Relaxed structures from a DFT study of Sn on Ga's site at the Ga core of the 90° Shockley partial in GaAs (F-43m)

They can include metastable forms and reference structures, such as a clean host or a free molecule. Learned potentials proposed many of the starting structures, and made any amorphous part.

The defect in the dipole's cell (As288Ga287Sn, net moment 1 μB), relaxed in r2SCAN:
576
Lattice="19.6274 -19.6999 0.0151 21.968 19.6999 -0.0305 0 0 16.0337" pbc="T T T"
As 20.431 -16.824 0.025
Ga 22.714 -15.989 0.026
As 15.678 -13.531 0.018
As 22.622 -13.534 0.012
Ga 17.997 -12.709 0.017
Ga 24.9 -12.669 0.007
As 10.979 -10.254 0.024
As 17.967 -10.248 0.011
Ga 20.285 -9.432 0.007
As 20.321 -6.974 0.005
Ga 22.639 -6.151 -0.001
Ga 29.507 -6.197 0.009
Ga 8.596 -6.132 0.023
Ga 15.702 -6.141 0.002
As 36.225 -3.788 -0.01
As 8.508 -3.672 0.029
As 22.761 -3.692 -0.005
As 29.563 -3.743 -0.004
Ga 3.807 -2.872 0.026
Ga 18.191 -2.867 -0.001
As 18.535 -0.423 0.002
As 35.447 2.823 0.014
As 21.144 2.874 -0.007
As 14.367 3.004 -0.005
Ga 23.476 3.708 -0.012
Ga 37.755 3.709 0.001
Ga 16.651 3.758 -0.001
As 30.603 6.1 0.023
As 16.714 6.191 0.002
As 23.583 6.162 -0.005
Ga 19.008 6.997 -0.004
Ga 25.915 6.972 -0.002
Ga 32.939 6.954 0.002
As 19.022 9.443 0.001
As 25.947 9.434 -0.002
Ga 14.432 10.213 0.018
Ga 21.321 10.264 -0.005
Ga 28.273 10.253 0.009
As 21.28 12.717 -0.003
As 28.245 12.719 -0.003
Ga 16.687 13.473 -0.009
Ga 23.582 13.538 -0.006
As 23.474 15.993 -0.009
Ga 18.848 16.801 -0.011
As 3.461 -0.417 0.096
Ga 1.124 0.419 0.051
Ga 7.912 0.418 0.083
Ga 30.596 3.611 0.065
As 14.403 12.649 0.055
Ga 31.877 -3.014 0.186
Ga 13.898 0.622 0.274
As 32.436 -0.625 0.682
Ga 11.662 0.614 1.328
As 34.709 -0.612 1.765
Ga 12.178 -6.058 1.948
As 12.245 -3.573 1.86
As 28.773 -0.474 1.918
Ga 24.327 0.425 1.924
As 10.976 2.932 1.907
Ga 8.703 7.018 1.949
As 16.979 -16.818 2.027
Ga 19.28 -15.984 2.028
As 19.166 -13.532 2.019
As 26.046 -13.502 1.99
Ga 14.467 -12.747 2.022
Ga 21.469 -12.712 2.014
As 14.464 -10.263 2.014
As 21.436 -10.258 2.008
As 28.305 -10.254 1.986
Ga 30.616 -9.505 1.996
Ga 9.817 -9.397 2.033
Ga 16.797 -9.434 2.017
Ga 23.737 -9.43 2.007
As 30.604 -7.081 1.999
As 16.838 -6.965 2.02
As 23.766 -6.979 2.002
As 9.829 -6.904 2.022
Ga 19.174 -6.151 2.011
Ga 26.071 -6.172 1.994
As 5.026 -3.674 2.034
As 19.303 -3.691 2.014
As 26.163 -3.717 1.986
Ga 35.103 -3.029 2.01
Ga 21.64 -2.857 1.995
Ga 28.468 -2.931 1.995
Ga 14.689 -2.808 1.98
As 21.971 -0.409 1.98
Ga 17.505 0.416 2.03
Ga 39.266 0.428 1.997
As 4.238 2.873 2.007
As 17.721 2.873 2.003
As 24.639 2.872 1.98
Ga 34.153 3.566 2.012
Ga 20.024 3.704 2.001
Ga 27.015 3.663 1.989
Ga 6.486 3.761 1.973
Ga 13.219 3.828 1.972
As 27.09 6.134 1.995
As 34.099 6.07 1.999
As 13.274 6.243 2.001
As 20.129 6.158 2.001
Ga 29.438 6.939 2.033
Ga 15.58 6.991 2.007
Ga 22.439 6.987 2.001
As 15.581 9.424 2.019
As 22.472 9.444 2.002
As 29.462 9.428 2.012
Ga 17.871 10.248 2.007
Ga 24.787 10.267 2.002
As 17.827 12.694 2.01
As 24.76 12.728 2.001
Ga 20.113 13.525 2.001
Ga 27.078 13.562 2.005
As 19.999 15.977 1.996
Ga 22.278 16.815 1.992
As 21.957 19.272 2
Ga 32.89 -6.302 2.102
Ga 7.344 -2.8 2.072
As 15.215 -0.398 2.062
Ga 4.656 0.427 2.078
As 31.705 2.767 2.119
As 32.852 -3.876 2.212
As 7.041 -0.342 2.214
Ga 31.026 0.384 2.395
As 11.764 -0.366 3.644
Ga 11.19 -2.754 3.917
As 38.067 -0.431 3.937
Ga 27.65 0.394 3.892
Ga 35.677 0.404 3.931
Ga 9.859 3.809 3.932
As 9.849 6.237 3.942
As 20.435 -16.825 4.029
Ga 22.723 -15.993 4.027
As 15.671 -13.545 4.023
As 22.615 -13.543 4.017
Ga 17.991 -12.719 4.02
Ga 24.904 -12.719 4.009
As 10.981 -10.267 4.029
As 17.966 -10.26 4.016
As 24.862 -10.275 4.006
Ga 27.157 -9.476 3.995
Ga 13.303 -9.391 4.01
Ga 20.284 -9.44 4.011
As 20.323 -6.983 4.009
As 27.153 -7.045 3.999
As 13.323 -6.901 3.988
Ga 29.463 -6.334 4.002
Ga 22.635 -6.153 4.003
Ga 15.679 -6.11 4.022
Ga 8.672 -6.011 4.03
As 29.454 -3.922 3.983
As 36.219 -3.758 4.045
As 22.754 -3.699 3.995
As 15.777 -3.642 4.031
As 8.701 -3.501 4.034
Ga 3.778 -2.88 4.024
Ga 25.069 -2.876 3.986
Ga 18.161 -2.847 4.016
As 3.44 -0.424 4.021
As 25.345 -0.424 3.963
Ga 1.118 0.419 4.01
Ga 20.873 0.422 4.018
As 28.151 2.822 4.015
As 14.29 2.873 3.957
As 21.157 2.873 4
As 35.41 2.852 4.005
As 7.579 2.997 3.992
Ga 16.586 3.69 4.001
Ga 23.491 3.701 3.991
Ga 37.745 3.695 3.99
As 16.683 6.144 4.01
As 23.598 6.162 3.998
Ga 32.941 6.938 4.012
Ga 12.14 7.023 4.001
Ga 18.983 6.968 4.005
Ga 25.93 6.982 3.998
As 12.129 9.446 4.004
As 19.008 9.42 4.008
As 25.97 9.453 4.001
Ga 14.439 10.199 4.032
Ga 21.307 10.252 4.006
Ga 28.301 10.293 4.009
As 21.267 12.707 4.006
As 28.306 12.779 4.002
Ga 16.68 13.494 4.022
Ga 23.568 13.529 4.001
As 23.452 15.984 3.996
Ga 18.838 16.817 3.993
As 18.523 -0.404 4.074
Ga 14.063 0.4 4.05
Ga 30.572 3.61 4.116
As 30.595 6.097 4.063
As 14.417 12.624 4.07
Ga 31.668 -3.048 4.21
Ga 8.082 0.611 4.291
As 31.144 -0.642 4.684
Ga 10.319 0.605 5.332
As 28.857 -0.634 5.745
As 10.948 2.927 5.909
As 16.95 -16.827 6.03
Ga 19.259 -15.998 6.027
As 19.154 -13.542 6.027
As 26.042 -13.503 6.025
Ga 14.503 -12.706 6.028
Ga 21.459 -12.722 6.021
As 21.425 -10.268 6.018
As 28.305 -10.26 5.998
As 14.482 -10.236 6.011
Ga 30.608 -9.482 6.023
Ga 9.818 -9.404 6.033
Ga 16.812 -9.425 6.018
Ga 23.725 -9.444 6.007
As 30.596 -7.057 6.03
As 16.851 -6.965 6.011
As 23.748 -6.995 6.008
As 9.829 -6.91 6.029
Ga 19.184 -6.152 6.012
Ga 26.053 -6.205 6.004
Ga 12.174 -6.057 6.011
As 26.116 -3.76 5.998
As 4.996 -3.707 6.016
As 19.314 -3.697 6.006
As 12.229 -3.567 6.008
Ga 28.416 -3.036 5.969
Ga 21.651 -2.864 6.004
Ga 35.054 -2.92 6.034
Ga 7.3 -2.821 6.009
As 34.746 -0.462 5.981
As 21.986 -0.418 6.011
Ga 24.305 0.434 5.989
Ga 39.225 0.415 5.96
As 4.231 2.878 6.017
As 17.698 2.868 6.01
As 24.623 2.879 6.002
Ga 13.239 3.721 5.969
Ga 20.018 3.69 6.002
Ga 26.983 3.691 5.995
Ga 34.23 3.68 6.048
Ga 6.492 3.76 6.013
As 20.124 6.149 6.007
As 34.152 6.147 6.017
As 13.26 6.167 5.989
As 27.08 6.153 6.009
Ga 8.707 7.005 5.961
Ga 15.558 6.967 6.015
Ga 22.437 6.975 6.002
Ga 29.425 6.964 6.045
As 15.573 9.407 6.035
As 22.468 9.433 6.006
As 29.457 9.443 6.021
Ga 17.865 10.235 6.013
Ga 24.784 10.251 6.004
As 17.828 12.681 6.018
As 24.749 12.711 6.002
Ga 20.108 13.533 6.007
Ga 27.063 13.537 5.998
As 19.995 15.989 6.002
Ga 22.276 16.824 5.997
As 21.959 19.282 5.974
Ga 32.891 -6.284 6.08
As 32.847 -3.86 6.15
Ga 14.641 -2.78 6.057
As 6.744 -0.409 6.074
Ga 4.466 0.417 6.053
Ga 17.33 0.423 6.071
As 31.897 2.83 6.125
As 14.934 -0.33 6.2
Ga 32.466 0.432 6.409
As 10.208 -0.386 7.644
Ga 10.816 -2.78 7.914
As 25.5 -0.425 7.929
Ga 27.898 0.406 7.879
Ga 9.877 3.782 7.922
As 20.421 -16.827 8.034
Ga 22.705 -15.993 8.022
As 15.675 -13.536 8.035
As 22.615 -13.539 8.025
Ga 17.993 -12.712 8.034
Ga 24.895 -12.679 8.011
As 10.98 -10.258 8.042
As 17.965 -10.251 8.028
As 24.868 -10.241 8.014
Ga 13.312 -9.419 8.02
Ga 20.283 -9.434 8.023
Ga 27.171 -9.447 8.001
As 20.319 -6.976 8.022
As 27.181 -7.007 8.01
As 13.353 -6.944 7.994
Ga 22.637 -6.153 8.016
Ga 29.481 -6.225 8.027
Ga 8.595 -6.132 8.031
Ga 15.702 -6.141 8.019
As 29.516 -3.786 8.012
As 36.203 -3.763 8.026
As 8.507 -3.673 8.022
As 15.832 -3.685 8.01
As 22.759 -3.694 8.012
Ga 3.8 -2.877 8.029
Ga 18.192 -2.867 8.015
Ga 25.08 -2.866 8.002
As 18.539 -0.423 8.013
As 38.195 -0.433 7.994
Ga 1.09 0.414 8.038
Ga 7.919 0.407 8.025
Ga 20.86 0.423 7.996
Ga 35.867 0.356 8.001
As 28.189 2.848 7.974
As 35.437 2.815 8.032
As 7.636 2.881 7.989
As 21.145 2.872 8.009
As 14.363 3.005 8.007
Ga 23.478 3.705 8.005
Ga 37.741 3.702 8.018
Ga 16.648 3.756 8.015
As 30.603 6.099 8.043
As 9.844 6.211 7.959
As 16.712 6.19 8.019
As 23.585 6.16 8.011
Ga 32.941 6.948 8.025
Ga 12.143 6.988 7.989
Ga 19.007 6.997 8.012
Ga 25.916 6.97 8.015
As 12.133 9.416 7.999
As 19.021 9.442 8.017
As 25.947 9.432 8.014
Ga 14.429 10.219 8.037
Ga 21.319 10.265 8.01
Ga 28.273 10.252 8.026
As 21.275 12.718 8.009
As 28.245 12.718 8.011
Ga 16.673 13.496 8.014
Ga 23.577 13.538 8.006
As 23.466 15.993 8
Ga 18.831 16.808 8.007
As 3.429 -0.425 8.078
Ga 30.595 3.61 8.09
As 14.396 12.655 8.077
Ga 31.801 -3.008 8.179
Ga 13.902 0.623 8.289
As 32.281 -0.656 8.58
Ga 11.655 0.622 9.321
As 12.242 -3.568 9.868
As 34.676 -0.521 9.928
Ga 24.329 0.422 9.943
As 10.975 2.939 9.91
Ga 6.471 3.764 9.94
As 16.974 -16.822 10.042
Ga 19.272 -15.988 10.04
As 19.165 -13.534 10.034
As 26.043 -13.499 10.001
Ga 14.467 -12.75 10.042
Ga 21.466 -12.713 10.027
As 14.465 -10.265 10.031
As 21.434 -10.26 10.025
As 28.306 -10.255 10.001
Ga 30.617 -9.499 10.013
Ga 9.817 -9.397 10.049
Ga 16.798 -9.434 10.034
Ga 23.734 -9.434 10.022
As 30.607 -7.075 10.016
As 16.838 -6.965 10.037
As 23.761 -6.984 10.02
As 9.828 -6.901 10.034
Ga 19.175 -6.152 10.028
Ga 26.065 -6.178 10.013
Ga 12.178 -6.055 9.964
As 5.011 -3.687 10.044
As 19.304 -3.692 10.031
As 26.154 -3.724 10.009
Ga 21.642 -2.858 10.014
Ga 28.457 -2.937 10.014
Ga 35.102 -2.919 10.041
Ga 14.691 -2.812 9.995
As 28.748 -0.48 9.961
As 21.971 -0.41 9.998
Ga 17.514 0.416 10.044
Ga 39.273 0.421 10.008
As 4.223 2.882 10.017
As 17.722 2.872 10.018
As 24.64 2.87 9.999
Ga 34.167 3.551 10.043
Ga 20.026 3.702 10.016
Ga 27.016 3.661 10.006
Ga 13.223 3.829 9.986
As 27.091 6.133 10.013
As 34.102 6.062 10.022
As 13.274 6.245 10.015
As 20.129 6.157 10.016
Ga 8.704 7.018 9.957
Ga 15.58 6.995 10.023
Ga 22.439 6.986 10.016
As 15.581 9.428 10.036
As 22.47 9.443 10.016
As 29.463 9.425 10.03
Ga 17.869 10.253 10.021
Ga 24.785 10.264 10.017
As 17.825 12.698 10.021
As 24.754 12.724 10.014
Ga 20.111 13.529 10.014
Ga 27.071 13.55 10.018
As 19.999 15.979 10.006
Ga 22.277 16.814 10.002
As 21.964 19.271 10.008
Ga 32.886 -6.259 10.117
Ga 7.339 -2.856 10.068
As 6.945 -0.397 10.106
As 15.226 -0.403 10.069
Ga 4.575 0.437 10.069
As 31.715 2.749 10.133
Ga 29.44 6.935 10.054
As 32.856 -3.832 10.201
Ga 31.02 0.362 10.376
As 11.794 -0.379 11.656
Ga 11.198 -2.768 11.935
Ga 27.633 0.398 11.92
Ga 35.819 0.402 11.909
Ga 9.884 3.833 11.928
As 20.432 -16.824 12.044
Ga 22.715 -15.984 12.042
As 15.681 -13.539 12.04
As 22.613 -13.538 12.034
Ga 17.998 -12.714 12.037
Ga 24.903 -12.718 12.023
As 10.981 -10.266 12.046
As 17.97 -10.256 12.033
As 24.864 -10.274 12.023
Ga 27.159 -9.475 12.011
Ga 13.303 -9.393 12.025
Ga 20.287 -9.438 12.029
As 20.324 -6.982 12.027
As 27.157 -7.044 12.016
As 13.323 -6.901 12.002
Ga 29.466 -6.328 12.017
Ga 22.636 -6.153 12.022
Ga 15.68 -6.111 12.039
Ga 8.67 -6.019 12.045
As 29.463 -3.916 12
As 36.234 -3.751 12.04
As 22.754 -3.699 12.017
As 15.779 -3.644 12.047
As 8.697 -3.498 12.048
Ga 3.779 -2.889 12.04
Ga 25.069 -2.878 12.01
Ga 18.163 -2.847 12.032
As 3.437 -0.43 12.041
As 25.334 -0.426 11.99
As 38.176 -0.426 12.006
Ga 1.116 0.42 12.025
Ga 20.873 0.423 12.034
As 28.151 2.821 12.034
As 35.436 2.847 12.037
As 14.294 2.873 11.972
As 21.157 2.873 12.016
As 7.567 3.101 12.006
Ga 16.591 3.691 12.016
Ga 23.491 3.701 12.007
Ga 37.752 3.703 12.012
As 16.685 6.145 12.024
As 23.597 6.163 12.013
As 9.854 6.255 11.959
Ga 32.942 6.937 12.028
Ga 12.149 7.034 12.016
Ga 18.985 6.968 12.019
Ga 25.929 6.982 12.013
As 19.01 9.42 12.02
As 12.133 9.455 12.021
As 25.969 9.453 12.016
Ga 14.441 10.215 12.046
Ga 21.308 10.252 12.021
Ga 28.301 10.291 12.026
As 21.268 12.706 12.019
As 28.302 12.778 12.017
Ga 16.687 13.505 12.033
Ga 23.568 13.528 12.016
As 23.451 15.983 12.01
Ga 18.858 16.82 12.014
As 18.524 -0.405 12.091
Ga 14.095 0.399 12.06
Ga 30.582 3.59 12.128
As 30.6 6.084 12.082
As 14.42 12.642 12.078
Ga 31.68 -3.038 12.212
Sn 8.149 0.566 12.261
As 31.174 -0.635 12.723
Ga 10.56 0.609 13.477
As 28.872 -0.621 13.759
As 34.825 -0.464 13.946
As 10.952 2.974 13.93
As 19.161 -13.537 14.045
As 26.042 -13.489 14.046
Ga 14.507 -12.704 14.042
Ga 21.465 -12.717 14.043
As 21.43 -10.263 14.036
As 28.31 -10.254 14.016
As 14.483 -10.234 14.027
Ga 30.613 -9.474 14.042
Ga 9.816 -9.402 14.048
Ga 16.813 -9.424 14.035
Ga 23.731 -9.44 14.026
As 16.852 -6.964 14.029
As 23.755 -6.991 14.026
As 30.605 -7.047 14.045
As 9.827 -6.907 14.048
Ga 19.184 -6.151 14.03
Ga 26.06 -6.199 14.021
Ga 12.175 -6.064 14.028
As 26.132 -3.754 14.019
As 4.989 -3.713 14.038
As 19.313 -3.696 14.024
As 12.235 -3.574 14.025
Ga 28.434 -3.021 13.985
Ga 7.303 -2.863 14.043
Ga 21.648 -2.863 14.023
Ga 35.088 -2.927 14.031
As 21.978 -0.417 14.031
Ga 24.294 0.438 14.009
Ga 39.308 0.425 13.996
As 4.222 2.888 14.036
As 17.7 2.869 14.027
As 24.621 2.882 14.02
Ga 13.264 3.733 13.989
Ga 20.019 3.692 14.018
Ga 26.981 3.695 14.009
As 13.265 6.176 14.006
As 20.124 6.15 14.023
As 27.078 6.157 14.025
As 34.155 6.151 14.034
Ga 8.71 7.011 13.984
Ga 15.564 6.972 14.029
Ga 22.437 6.975 14.018
As 15.575 9.411 14.046
As 22.467 9.433 14.022
As 29.457 9.443 14.037
Ga 17.87 10.232 14.026
Ga 24.783 10.25 14.021
As 17.837 12.675 14.024
As 24.746 12.71 14.019
Ga 20.117 13.528 14.026
Ga 27.061 13.531 14.017
As 20.011 15.982 14.02
Ga 22.29 16.821 14.021
As 22.017 19.284 14.02
As 16.966 -16.823 14.052
Ga 19.269 -15.992 14.051
Ga 32.902 -6.275 14.095
Ga 14.649 -2.781 14.074
Ga 4.437 0.431 14.077
Ga 17.335 0.424 14.09
As 31.918 2.815 14.15
Ga 34.247 3.687 14.056
Ga 6.476 3.777 14.07
Ga 29.425 6.962 14.057
As 32.871 -3.844 14.158
As 6.707 -0.448 14.188
As 14.94 -0.331 14.219
Ga 32.58 0.429 14.42
As 10.198 -0.406 15.699
Ga 10.826 -2.808 15.935
As 25.497 -0.421 15.943
Ga 27.892 0.413 15.885
Ga 35.93 0.382 15.925
As 24.877 -10.23 16.033
Ga 13.312 -9.42 16.036
Ga 27.182 -9.432 16.02
As 27.201 -6.987 16.027
As 13.354 -6.946 16.012
As 15.831 -3.685 16.03
Ga 25.082 -2.862 16.015
As 38.234 -0.435 16.007
Ga 20.854 0.425 16.016
As 7.634 2.889 16.025
As 28.188 2.853 15.988
Ga 9.876 3.787 15.969
As 9.845 6.215 15.981
Ga 12.146 6.989 16.01
As 12.135 9.416 16.015
